We ran Tersoff (force field) on GeSi3 (space group P3m1) and found that its cell volume per atom is 20.6 Å^3/atom.
We ran optB88-vdW on trigonal LiCuHBr (space group P3m1) (remark: without LO-TO splitting) and found that its highest-frequency Γ mode without LO–TO splitting is 908 cm⁻¹.